Simulation summary

PtIn (Pm-3m) by HSE06 → computed energy gap 0.00 eV